{"compound": "Sr2CaNpO6", "space_group": "P21/c", "method": "DFT (r2SCAN)", "electron effective mass [m_e]": 14.00}
{"compound": "KAg3Cl4", "space_group": "I-42m", "method": "r²SCAN+rVV10", "distance to the next valence band [eV]": 0.67}